First-principles data

* monoclinic ZnGaInO4 [P2/m, no. 10], substitutional phosphorus on the oxygen site, Ga and Zn ordered in rows, charge -1, on the O site with 1 Zn at 1.98 Å and 3 In at 2.15 to 2.17 Å, atom: Zn with 4 O at 2.00 to 2.10 Å and 1 P at 2.17 Å, 2.2 Å from the defect: DFT-r2SCAN Bader charge of Zn (ground state) 1.15 e, change in the Bader charge of Zn (from the perfect crystal) -0.18 e